Calculated properties

The band of the antisymmetric deformation of CH3 bonded to N (12 modes per cell) at the reacting site after the step O-H* + HfCp(NMe2)3 → O-Hf(NMe2)3* + CpH on α-cristobalite SiO2(101) surface with 4.9 single silanol groups per nm² (computational cell 1.6 nm² in area) was studied in PBEsol (remark: not checked against measurements; the product may have lower forms; rough, from few k-points), where its per-cell infrared absorption intensity summed over x and y in the surface plane equals 95 km/mol.
A surface O atom (bonded to 3 La, and to C of the adsorbate; 0.4 Å above the adsorbate-free surface's top heavy atom) beside intact adsorbed acetylacetone (enol) on bare hexagonal La2O3(0001) (coverage 0.83 per nm²) was studied in r²SCAN on r²SCAN+rVV10 geometries (remark: at best metastable, as a reacted form is lower; a little less sure, as it converged slowly), where its final-state Bader charge of O, including the core-hole charge equals -0.77 e.
Within r²SCAN, the vacancy-O pair (VW–OSe) in 2H-WSe2 (2H polytype, at the measured lattice, charge -2, C1 but nearly Cs symmetry, local vibrational mode: the 2nd highest of 3, an asymmetric W-O-W stretch) (remark: the ground state's spin is unsure) is found to have a fractional contribution of the defect's oxygen atom to the kinetic energy of the mode of 0.95 and a tilt of the defect O atom's oscillation direction away from the c-axis of 87 deg.
C interstitial near the interface of SiO2 on the (0001) and (000-1) faces of 4H-SiC, model 3 (4.9 Å deep in amorphous SiO2, counted from interface 1 (Si face (0001) of 4H-SiC), coordinated by 1 O and 1 Si at charge +2, by 1 O and 2 Si at charge -1) was studied in HISS (remark: one site in one model; includes a wider rearrangement of the stack; the same calculation in HSE06 missed its lab check), where its 0/-1 CTL referenced to the 4H-SiC VBM equals 2.92 eV.